crystal  space group  experimental value  method  calculated bandgap energy [eV]
monoclinic Tl₂SnCl₄F₂  No. 12  -  r²SCAN+rVV10  3.3
cubic Cs₂CaMgCl₆  No. 225  -  HSE06  6.8
rhombohedral Ba₂AsI  No. 166  -  HSE06  1.8
cubic lead(II) iodide  No. 225  PbI2 (P-3m1): band gap = 2.3 eV  HSE06  2.4
BaYb4Si5  Cmcm  -  r²SCAN+rVV10  0.0
orthorhombic La₂TeS₂  No. 62  -  HSE06  0.8
monoclinic AlSi₃₈BC₃₈N₂  No. 6  -  DD-r²SCANH  3.2
triclinic Hf₂IBr₆  No. 2  -  HSE06  1.2
hexagonal LaCoNi₃Zn  No. 187  -  r2SCAN  0.0
TlInBr4Cl2  C2  -  HSE06 with spin-orbit coupling  2.6
NaGaSiTe4  I-4  -  HSE06  0.9
trigonal ScWReO₈  No. 156  -  rev-vdW-DF2  3.2
rhombohedral Ca₂MgNi₂  No. 148  -  PBE  0.0
thortveitite-type Cd2As2O7  C2/m  -  HSE06  3.7
orthorhombic ordered Ba₀.₅Ca₀.₅H₂  No. 26  -  HSE06  3.8
Be2Zn  Fd-3m  -  PBE  0.0
orthorhombic rubidium lead tribromide  No. 63  -  HSE06  3.6
Y2MoTe3O12  Pnma  -  HSE06  4.1
monoclinic iodosyl sulfate  No. 15  -  HSE06  3.1
orthorhombic AcZn₃P₃  No. 62  -  HSE06  0.7
Tl2SiSe3  P-1  Tl2SiSe3 (phase not stated): band gap = 2.1 eV  HSE06  2.0
tetragonal strontium hydride fluoride  No. 129  -  HSE06  4.0
tetragonal RbIr₂Ge₂  No. 139  -  r2SCAN  0.0
LuZrF7  P21212  -  r2SCAN  6.4